Computed values

[r²SCAN] MoSi2 (I4/mmm), Pd migration by the vacancy mechanism, on Mo's site, paired with a vacancy of Mo: transition-state palladium magnetic moment = 0 Bohr magnetons, saddle-point relaxation volume = 9.9 Å³, closest Pd-Si contact in the saddle-point configuration = 2.50 Å, closest Pd-Mo contact in the saddle-point configuration = 3.03 Å